Relaxed structures from a DFT study of Zn at the Σ3 (112)[1-10] symmetric tilt grain boundary in fcc Rh

They can include metastable forms and reference structures, such as a clean host or a free molecule. Learned potentials proposed many of the starting structures, and made any amorphous part.

A slab (127 Rh and 1 Zn atoms), relaxed in r2SCAN with the first 24 atoms held:
128
Lattice="5.3749 6.5829 0 -5.3749 6.5829 0 0 0 36.99" pbc="T T F"
Rh -4.706 7.118 16.522
Rh -2.018 7.118 16.522
Rh 0.669 7.118 16.522
Rh 3.356 7.118 16.522
Rh -0.675 2.756 17.149
Rh 2.013 2.756 17.149
Rh -0.675 9.339 17.149
Rh 2.013 9.339 17.149
Rh -2.019 4.884 17.958
Rh 0.669 4.884 17.958
Rh 3.357 4.884 17.958
Rh 0.669 11.467 17.958
Rh 0.669 1.593 19.028
Rh -2.018 8.175 19.028
Rh 0.669 8.175 19.028
Rh 3.356 8.175 19.028
Rh -3.362 6.047 19.837
Rh -0.675 6.047 19.837
Rh 2.013 6.048 19.837
Rh 4.7 6.047 19.837
Rh -2.019 3.826 20.464
Rh 0.669 3.826 20.464
Rh -2.018 10.409 20.464
Rh 0.669 10.409 20.464
Rh -3.363 5.002 6.495
Rh -0.676 5.002 6.495
Rh 2.012 5.002 6.495
Rh -0.676 11.585 6.495
Rh -4.708 7.144 7.214
Rh -2.021 7.144 7.214
Rh 0.667 7.144 7.214
Rh 3.354 7.144 7.214
Rh -0.676 2.735 7.859
Rh 2.011 2.735 7.859
Rh -0.676 9.318 7.859
Rh 2.011 9.318 7.859
Rh -2.02 4.94 8.713
Rh 0.668 4.939 8.713
Rh 3.355 4.94 8.713
Rh 0.668 11.522 8.713
Rh -3.364 7.162 9.508
Rh -0.677 7.162 9.508
Rh 2.011 7.162 9.508
Rh 4.698 7.162 9.508
Rh -2.019 2.761 10.22
Rh 0.668 2.761 10.22
Rh -2.019 9.344 10.22
Rh 0.668 9.344 10.219
Rh -3.362 4.942 11.011
Rh -0.675 4.942 11.011
Rh 2.012 4.942 11.011
Rh -0.675 11.525 11.011
Rh -4.706 7.134 11.807
Rh -2.019 7.134 11.807
Rh 0.669 7.134 11.807
Rh 3.356 7.134 11.807
Rh -0.675 2.757 12.542
Rh 2.012 2.757 12.542
Rh -0.675 9.34 12.542
Rh 2.013 9.34 12.542
Rh -2.019 4.953 13.348
Rh 0.668 4.953 13.348
Rh 3.356 4.953 13.348
Rh 0.668 11.536 13.348
Rh -3.362 7.14 14.148
Rh -0.675 7.14 14.148
Rh 2.012 7.14 14.148
Rh 4.7 7.14 14.149
Rh -2.019 2.742 14.848
Rh 0.669 2.742 14.849
Rh -2.018 9.325 14.848
Rh 0.669 9.325 14.848
Rh -3.363 4.951 15.678
Rh -0.675 4.951 15.679
Rh 2.013 4.951 15.678
Rh -0.675 11.533 15.678
Rh -0.674 1.66 21.312
Rh -3.363 8.241 21.308
Rh -0.674 8.241 21.307
Rh 2.014 8.241 21.308
Rh -4.706 6.034 22.137
Rh -2.017 6.033 22.137
Rh 0.668 6.033 22.136
Rh 3.357 6.034 22.138
Rh -0.674 3.847 22.838
Rh 2.014 3.848 22.836
Rh -0.674 10.429 22.835
Rh 2.012 10.431 22.836
Rh 0.673 1.659 23.646
Rh -2.015 8.243 23.637
Rh 0.666 8.243 23.637
Rh 3.352 8.242 23.646
Rh -3.362 6.043 24.442
Rh -0.674 6.049 24.448
Rh 2.013 6.043 24.442
Rh 4.701 6.047 24.445
Rh -2.02 3.843 25.175
Rh 0.672 3.844 25.175
Rh -2.016 10.422 25.18
Rh 0.668 10.422 25.18
Rh -0.674 1.657 25.984
Rh -3.368 8.232 25.961
Rh -0.674 8.237 25.978
Rh 2.019 8.232 25.961
Rh -4.705 6.053 26.764
Rh -2.015 6.052 26.768
Rh 0.666 6.052 26.768
Rh 3.356 6.053 26.764
Rh -0.675 3.867 27.474
Rh 2.018 3.868 27.479
Rh -0.675 10.445 27.493
Rh 2.007 10.451 27.479
Rh 0.682 1.654 28.27
Rh -2.014 8.219 28.282
Rh 0.665 8.22 28.28
Rh 3.344 8.237 28.271
Rh -3.36 6.037 29.108
Rh -0.675 6.024 29.12
Rh 2.009 6.036 29.108
Rh 4.699 6.021 29.129
Rh -2.034 3.855 29.771
Rh 0.683 3.854 29.772
Rh -2.023 10.445 29.771
Rh 0.673 10.447 29.77
Rh -0.675 1.724 30.485
Rh -3.403 8.284 30.498
Zn -0.673 8.301 30.526
Rh 2.053 8.284 30.499

A slab (128 Rh and 1 Zn atoms), relaxed in r2SCAN with the first 24 atoms held:
129
Lattice="5.3749 6.5829 0 -5.3749 6.5829 0 0 0 36.99" pbc="T T F"
Rh -4.706 7.118 16.522
Rh -2.018 7.118 16.522
Rh 0.669 7.118 16.522
Rh 3.356 7.118 16.522
Rh -0.675 2.756 17.149
Rh 2.013 2.756 17.149
Rh -0.675 9.339 17.149
Rh 2.013 9.339 17.149
Rh -2.019 4.884 17.958
Rh 0.669 4.884 17.958
Rh 3.357 4.884 17.958
Rh 0.669 11.467 17.958
Rh 0.669 1.593 19.028
Rh -2.018 8.175 19.028
Rh 0.669 8.175 19.028
Rh 3.356 8.175 19.028
Rh -3.362 6.047 19.837
Rh -0.675 6.047 19.837
Rh 2.013 6.048 19.837
Rh 4.7 6.047 19.837
Rh -2.019 3.826 20.464
Rh 0.669 3.826 20.464
Rh -2.018 10.409 20.464
Rh 0.669 10.409 20.464
Zn -2.019 9.448 5.786
Rh -3.364 4.997 6.488
Rh -0.676 4.997 6.488
Rh 2.008 4.99 6.471
Rh -0.671 11.573 6.471
Rh -2.021 7.152 7.149
Rh -4.713 7.14 7.203
Rh 0.671 7.14 7.202
Rh 3.354 7.136 7.199
Rh -0.688 2.738 7.865
Rh 1.969 2.736 7.9
Rh -0.633 9.319 7.902
Rh 2.023 9.321 7.864
Rh -2.019 4.944 8.714
Rh 0.663 4.941 8.709
Rh 3.355 4.941 8.705
Rh 0.674 11.524 8.71
Rh -3.36 7.163 9.495
Rh -0.68 7.163 9.495
Rh 2.008 7.16 9.497
Rh 4.702 7.16 9.497
Rh -2.019 2.755 10.226
Rh 0.663 2.761 10.232
Rh -2.019 9.344 10.231
Rh 0.674 9.344 10.232
Rh -3.361 4.941 11.018
Rh -0.676 4.941 11.018
Rh 2.013 4.941 11.007
Rh -0.675 11.524 11.007
Rh -4.708 7.133 11.806
Rh -2.019 7.136 11.8
Rh 0.67 7.133 11.806
Rh 3.356 7.134 11.803
Rh -0.678 2.755 12.55
Rh 2.01 2.757 12.547
Rh -0.672 9.34 12.547
Rh 2.016 9.338 12.55
Rh -2.019 4.954 13.343
Rh 0.668 4.953 13.348
Rh 3.356 4.953 13.346
Rh 0.669 11.536 13.347
Rh -3.362 7.14 14.147
Rh -0.675 7.14 14.147
Rh 2.011 7.14 14.145
Rh 4.701 7.14 14.144
Rh -2.019 9.324 14.85
Rh -2.019 2.74 14.855
Rh 0.67 2.742 14.851
Rh 0.667 9.325 14.851
Rh -3.361 4.951 15.678
Rh -0.676 4.951 15.678
Rh 2.013 4.952 15.677
Rh -0.674 11.535 15.677
Rh -0.675 1.659 21.308
Rh -3.362 8.242 21.307
Rh -0.674 8.242 21.307
Rh 2.013 8.242 21.308
Rh -4.706 6.033 22.137
Rh -2.018 6.033 22.137
Rh 0.669 6.033 22.138
Rh 3.356 6.033 22.137
Rh -0.675 3.848 22.837
Rh 2.013 3.848 22.837
Rh -0.675 10.431 22.837
Rh 2.013 10.431 22.837
Rh 0.669 1.661 23.638
Rh -2.019 8.244 23.638
Rh 0.669 8.244 23.638
Rh 3.356 8.244 23.638
Rh -3.362 6.048 24.443
Rh -0.675 6.048 24.443
Rh 2.013 6.048 24.443
Rh 4.7 6.048 24.443
Rh -2.019 3.843 25.178
Rh 0.669 3.842 25.178
Rh -2.019 10.425 25.178
Rh 0.669 10.425 25.178
Rh -0.675 1.65 25.974
Rh -3.362 8.233 25.974
Rh -0.675 8.233 25.974
Rh 2.013 8.233 25.974
Rh -4.706 6.052 26.766
Rh -2.019 6.052 26.766
Rh 0.669 6.052 26.766
Rh 3.356 6.052 26.766
Rh -0.676 3.871 27.477
Rh 2.011 3.871 27.477
Rh -0.676 10.454 27.477
Rh 2.011 10.454 27.477
Rh 0.668 1.648 28.273
Rh -2.019 8.231 28.273
Rh 0.668 8.231 28.273
Rh 3.356 8.231 28.273
Rh -3.363 6.027 29.126
Rh -0.676 6.027 29.126
Rh 2.012 6.027 29.126
Rh 4.699 6.027 29.126
Rh -2.02 3.853 29.771
Rh 0.667 3.853 29.771
Rh -2.021 10.436 29.771
Rh 0.667 10.436 29.771
Rh -0.675 1.711 30.49
Rh -3.363 8.294 30.49
Rh -0.675 8.294 30.49
Rh 2.012 8.294 30.49

A slab (127 Rh and 1 Zn atoms), relaxed in r2SCAN with the first 24 atoms held:
128
Lattice="5.3749 6.5829 0 -5.3749 6.5829 0 0 0 36.99" pbc="T T F"
Rh -4.706 7.118 16.522
Rh -2.018 7.118 16.522
Rh 0.669 7.118 16.522
Rh 3.356 7.118 16.522
Rh -0.675 2.756 17.149
Rh 2.013 2.756 17.149
Rh -0.675 9.339 17.149
Rh 2.013 9.339 17.149
Rh -2.019 4.884 17.958
Rh 0.669 4.884 17.958
Rh 3.357 4.884 17.958
Rh 0.669 11.467 17.958
Rh 0.669 1.593 19.028
Rh -2.018 8.175 19.028
Rh 0.669 8.175 19.028
Rh 3.356 8.175 19.028
Rh -3.362 6.047 19.837
Rh -0.675 6.047 19.837
Rh 2.013 6.048 19.837
Rh 4.7 6.047 19.837
Rh -2.019 3.826 20.464
Rh 0.669 3.826 20.464
Rh -2.018 10.409 20.464
Rh 0.669 10.409 20.464
Rh -3.363 5.004 6.497
Rh -0.675 5.004 6.497
Rh 2.012 5.004 6.497
Rh -0.675 11.587 6.497
Rh -4.708 7.145 7.215
Rh -2.02 7.145 7.216
Rh 0.667 7.145 7.215
Rh 3.355 7.145 7.215
Rh -0.676 2.737 7.86
Rh 2.012 2.736 7.86
Rh -0.676 9.319 7.861
Rh 2.012 9.319 7.86
Rh -2.019 4.941 8.713
Rh 0.668 4.941 8.713
Rh 3.356 4.941 8.713
Rh 0.668 11.524 8.713
Rh -3.363 7.164 9.509
Rh -0.676 7.164 9.509
Rh 2.011 7.164 9.509
Rh 4.699 7.164 9.509
Rh -2.019 2.762 10.22
Rh 0.669 2.762 10.22
Rh -2.019 9.345 10.22
Rh 0.669 9.345 10.22
Rh -3.362 4.943 11.012
Rh -0.674 4.943 11.012
Rh 2.013 4.943 11.012
Rh -0.674 11.526 11.012
Rh -4.706 7.135 11.808
Rh -2.018 7.135 11.808
Rh 0.669 7.135 11.808
Rh 3.357 7.135 11.808
Rh -0.674 2.758 12.543
Rh 2.013 2.758 12.543
Rh -0.674 9.341 12.543
Rh 2.013 9.341 12.543
Rh -2.019 4.954 13.348
Rh 0.669 4.954 13.348
Rh 3.356 4.954 13.348
Rh 0.669 11.537 13.348
Rh -3.362 7.14 14.149
Rh -0.675 7.14 14.149
Rh 2.013 7.141 14.149
Rh 4.7 7.141 14.149
Rh -2.018 2.742 14.849
Rh 0.669 2.742 14.849
Rh -2.018 9.325 14.849
Rh 0.669 9.325 14.849
Rh -3.362 4.951 15.679
Rh -0.674 4.951 15.679
Rh 2.013 4.951 15.678
Rh -0.675 11.534 15.678
Rh -0.676 1.66 21.308
Rh -3.362 8.241 21.307
Rh -0.676 8.241 21.307
Rh 2.013 8.243 21.309
Rh -4.706 6.031 22.132
Rh -2.019 6.03 22.135
Rh 0.669 6.03 22.132
Rh 3.356 6.029 22.136
Rh -0.673 3.847 22.846
Rh 2.014 3.844 22.836
Rh -0.676 10.427 22.836
Rh 2.01 10.429 22.846
Rh 0.667 1.655 23.633
Rh -2.019 8.243 23.642
Rh 0.669 8.238 23.633
Rh 3.356 8.24 23.642
Rh -3.362 6.048 24.44
Rh -0.676 6.048 24.439
Rh 2.012 6.043 24.442
Rh 4.7 6.043 24.441
Rh -2.019 3.848 25.188
Rh 0.664 3.841 25.166
Rh -2.019 10.426 25.188
Rh 0.673 10.424 25.166
Rh -0.674 1.651 25.973
Rh -3.362 8.234 25.97
Rh -0.677 8.233 25.97
Rh 2.011 8.233 25.973
Rh -4.705 6.044 26.761
Rh -2.019 6.042 26.767
Rh 0.667 6.044 26.761
Rh 3.356 6.046 26.767
Rh -0.669 3.868 27.476
Rh 2.022 3.856 27.499
Rh -0.687 10.439 27.498
Rh 2.004 10.451 27.476
Rh 0.675 1.64 28.273
Rh -2.02 8.247 28.266
Rh 0.659 8.223 28.273
Rh 3.354 8.235 28.274
Rh -3.368 6.024 29.124
Rh -0.671 6.024 29.125
Rh 2.007 6.039 29.09
Rh 4.703 6.04 29.091
Rh 0.653 3.839 29.769
Rh -2.021 3.851 29.779
Rh 0.679 10.421 29.769
Zn -2.02 10.523 29.92
Rh -0.675 1.707 30.496
Rh -3.324 8.32 30.481
Rh -0.717 8.32 30.481
Rh 2.009 8.292 30.496
